Computed values

* Cd3S2Se4Zn3 in P3m1, +1.6% [1-100] uniaxial strain, lateral dimensions fixed: PET-OMat-S (machine-learned potential) frequency of the lowest Γ-point optical mode (negative values denote imaginary frequencies) 26.05 cm^-1
* BaSrV2O7 in C2: PET-MAD-S 1.6 (machine-learned potential) (remark: doubtful: the cell and its end members may not have kept one structure) Sr2V2O7–Ba2V2O7 mixing energy (C2/m endmembers as reference) -0.432 meV/atom
* CsHSe in Pm: HSE06 (remark: doubtful) hole effective mass (harmonic mean over directions) 0.878 m_0
* Ni2PtB3 in C2/m: WC average DOS within approximately ±0.4 eV of the Fermi level 0.272 states/eV per atom